When F interstitial diffusion within the plane of the Σ5 (210)[001] symmetric tilt GB in CsCl-type NiAl is calculated with RPBE (remark: not checked against measurements), the defect segregation energy with respect to bulk NiAl (negative = bound) is -1.90 eV.
When the reaction N-H* + SnMe(NMe2)3 → N-SnMe(NMe2)2* + HNMe2 (first ligand exchange) on β-Si3N4(0001) with NH2 at 6.0 × 10¹⁴ cm⁻² and NH at 6.0 × 10¹⁴ cm⁻² (simulation box cross-sectional area: 1.50 nm2) is calculated with HSE06-D3(BJ)//r²SCAN+rVV10 (remark: r2SCAN+rVV10 missed its lab check on barriers), the transition-state energy above the adsorbed reactants is 0.81 eV, the energy of the activated complex with the isolated reactants taken as zero is 0.02 eV, the reverse activation barrier Ea,r with respect to the adsorbed products is 1.23 eV and the overall energy barrier including desorption (largest rise from any state to a subsequent one) is 0.81 eV.
When O interstitial near the amorphous HfO2/amorphous In2O3 interface (distance to interface 1 = 6.8 Å, in a-In2O3, local coordination 1 In + 2 O at q = +2, 4 In at q = -2) is calculated with HSE06 (remark: one site in one model; one charge is only metastable; the glass itself may hold the carrier; includes a wider rearrangement of the stack; the defect moves or rebonds away from this site; its depth differs with its charge; this method missed its lab check; includes rebonding), the configuration-coordinate difference ΔQ between the 0 and -2 charge states is 24.0 amu^½ Å.
When a Si atom (in H3O2Si; bonded to 2 H and O, and to O of the surface) of the adsorbed product of the step O-SiH3* + H2O2 → O-SiH2(OOH)* + H2 (earlier: SiH3(NiPr2) binds at O-H and loses NiPr2 as HNiPr2) on α-cristobalite SiO2(101) with 4.9 single silanols per nm² (coverage 0.61 per nm²) is calculated with r²SCAN+rVV10 (remark: the product may have lower forms), the silicon–hydrogen bond length is 1.48 Å, the silicon–oxygen bond length is 1.66 Å, the r(Si_ads–O_surf) is 1.62 Å and the height along the surface normal, measured from the adsorbate-free slab's topmost heavy atom is 1.3 Å.
We ran LDA on S-doped monoclinic HfO2 (P21/c) with S on 1.56% of anion sites (no external stress, supercell composition Hf32O63S) (remark: not checked against measurements) and found that its shortest axis of the pseudocubic unit cell is 5.053 Å, its intermediate axis length of the pseudocubic unit cell is 5.176 Å and its long-axis lattice parameter of the pseudocubic cell is 5.185 Å.
We ran rev-vdW-DF2//r²SCAN+rVV10 on the reaction InCl3* + CO(g) → InCl3(CO)* at a top In atom (originally bonded to 5 O) on bare bixbyite In2O3(111) (1.78 nm² cell) (remark: not checked against measurements; a state may be metastable; the last uptake includes an O atom's return to its site) and found that its reaction energy of ligand uptake is -0.04 eV.
When K incorporated on the Ir sublattice in iridium monosilicide [Pnma, orthorhombic] is calculated with optB86b-vdW on r²SCAN geometries (remark: not checked against measurements), the K impurity formation energy, referenced to bulk K and bulk Ir is 4.91 eV.
When Co incorporated on the Si sublattice in moly disilicide [I4/mmm, tetragonal] is calculated with r2SCAN, the net Bader charge of cobalt is 0.07 e, the Co magnetic moment is 1.92 μ_B, the relaxation volume is 1.1 Å³, the minimum Co-Si distance is 2.50 Å and the minimum Co-Mo distance is 2.53 Å.